{"compound": "N substituting for S beside an empty S site in the other S sublayer of an unsupported 2H-MoS2 monolayer", "method": "HSE", "remark": "a lower bound, as the guest's own compounds aren't counted; not checked against measurements", "defect formation energy in the neutral charge state, Mo-rich limit, N2 gas as the N reservoir [eV]": 1.26, "defect formation energy in the neutral charge state, S-rich limit, N2 gas as the N reservoir [eV]": 4.18}
{"compound": "substitutional Re on the Mo site with an adjacent H adatom in freestanding single-layer 2H-MoTe2", "method": "r²SCAN+rVV10", "remark": "the same atoms are lower as another defect; not checked against measurements", "formation energy when neutral (from hcp Re, H2 gas and bcc Mo) [eV]": 2.83}
{"compound": "Re-for-Pt substitution in a freestanding 1T-phase PtSe2 monolayer", "method": "r²SCAN+rVV10", "remark": "a lower bound, as the guest's own compounds aren't counted; not checked against measurements", "neutral-state formation energy at Pt-rich chemical potentials, with hexagonal close-packed rhenium as the Re source [eV]": 1.35, "neutral-state formation energy at Se-rich chemical potentials, with hexagonal close-packed rhenium as the Re source [eV]": 0.29}
{"compound": "(CO)_N in free-standing monolayer h-BN", "method": "HSE", "remark": "depends on the cell's size; a lower bound, as the guest's own compounds aren't counted; not checked against measurements", "charge-neutral formation energy, B-rich limit, C from graphite, O from the O2 molecule [eV]": 0.48, "charge-neutral formation energy, N-rich limit, C from graphite, O from the O2 molecule [eV]": 3.15}
{"compound": "V substituting for S in a free-standing 2H-WS2 monolayer", "method": "r²SCAN+rVV10", "remark": "not checked against measurements", "neutral formation energy E_form (μ_V from bcc V, μ_S from α-S) [eV]": 4.17}
{"compound": "W_Se defect in freestanding single-layer 2H-WSe2 at −2% biaxial strain", "method": "r²SCAN+rVV10", "remark": "the same atoms are lower as another defect; not checked against measurements", "formation energy when neutral (from bcc W and solid Se) [eV]": 6.30, "formation energy in charge state 0 with the chemical potentials at the W-rich limit [eV]": 5.51, "formation energy in charge state 0 with the chemical potentials at the Se-rich limit [eV]": 7.88}
{"compound": "tellurium adatom on a free-standing trigonal-prismatic (2H) WTe2 monolayer", "method": "HSE", "remark": "not checked against measurements", "E^f[X^0] with μ_Te fixed at bulk elemental Te [eV]": 1.14, "formation energy in charge state 0 with the chemical potentials at the W-rich limit [eV]": 1.34, "formation energy in charge state 0 with the chemical potentials at the Te-rich limit [eV]": 1.14}
{"compound": "F adatom, S side, on free-standing monolayer Janus 2H-MoSSe", "method": "r²SCAN+rVV10", "remark": "not checked against measurements", "formation energy of the neutral defect relative to gas-phase F2 [eV]": -0.59}
{"compound": "intralayer Co interstitial in free-standing monolayer 2H-MoSe2", "method": "HSE", "remark": "the same atoms are lower as another defect; a hybrid suits the metal reservoir poorly; not checked against measurements", "charge-neutral formation energy, hcp Co reference [eV]": 3.16}
{"compound": "Ta on Zr's site beside an adatom of H in free-standing monolayer 1T-ZrS2", "method": "rev-vdW-DF2", "remark": "a lower bound, as the guest's own compounds aren't counted; not checked against measurements", "E_form (neutral, Zr-rich, Ta ref. bcc Ta, H ref. H2 gas) [eV]": 2.68, "E_form (neutral, S-rich, Ta ref. bcc Ta, H ref. H2 gas) [eV]": -2.02}
{"compound": "Be_In in free-standing monolayer InSe", "method": "r²SCAN+rVV10", "remark": "a lower bound, as the guest's own compounds aren't counted; not checked against measurements", "neutral-state formation energy at In-rich chemical potentials, with hexagonal close-packed beryllium as the Be source [eV]": 0.95, "neutral-state formation energy at Se-rich chemical potentials, with hexagonal close-packed beryllium as the Be source [eV]": -0.25}
{"compound": "Cu adsorbed on free-standing monolayer 1T-SnS2", "method": "r²SCAN+rVV10", "remark": "not checked against measurements", "E_f(q = 0), μ_Cu = μ(fcc Cu) [eV]": 0.93}